DFT results

r²SCAN+U run on Li3Cr5MoF18 (P321) finished: formation energy = -2.92 eV per atom
r2SCAN run on KMnO2 (P-4m2) finished: formation energy = -1.73 eV per atom